PBEsol gives the (001) surface plane of gamma-LiAlO2 (7.8 Å thick layer) an ionization energy of 6.33 eV.